Simulation summary

TiLi2N2 in No. 122 | DFT-HSE06 | calculated electronic band gap 3.78 eV